According to PET-OMAD-S (machine-learned potential), AgGeSb (P213) has a formation energy per atom of 0.20 eV per atom.